Task: estimate the r²SCAN result for a (11-22)-oriented surface of tantalum molybdenum nitride TaMo3N6 in No. 193.
Answer: surface energy σ 2.17 J/m²

Task: estimate the r²SCAN result for intermetallic YAg2Ga(1 1 2) in No. 51.
Answer: surface energy σ 0.68 J/m²